Simulation summary

- calcite-type iron borate (space group R-3c, No. 167), -1% uniaxial strain along [0001]: DFT-LDA net magnetization 0.00 μ_B/atom
- CoAu5 (space group Cmmm, No. 65), on the lattice of CoPt5: WC net magnetization 0.25 μ_B/atom
- Fe2Pt (space group P-3m1), at 10 GPa: r2SCAN meta-GGA net magnetization 2.17 μ_B/atom
- V2Zr2S5Se3 (space group Pm, No. 6): rev-vdW-DF2 net magnetization 0.17 μ_B/atom
- Ba2CoZnSe6 (space group Fm-3m, No. 225): r2SCAN meta-GGA net magnetization 0.14 μ_B/atom
- TiNiAl (space group P6_3/mmc, No. 194), on the lattice of TiPdAl: r2SCAN meta-GGA net magnetization 0.14 μ_B/atom
- SrCuMnGe2 (space group I-4m2, No. 119), +2% uniaxial strain along [001]: HSE06 hybrid DFT net magnetization 0.84 μ_B/atom
- Au5CoNi2 (space group I4/mmm): DFT (PBEsol) (remark: doubtful) net magnetization 0.32 μ_B/atom